Simulation summary

Within r2SCAN, Ba2Be3O5 in P-3c1 is found to have a B0 of 102 GPa.

ordered Na₀.₅Li₀.₅BO₂ in No. 4 was studied in r2SCAN, where its B0 equals 37 GPa.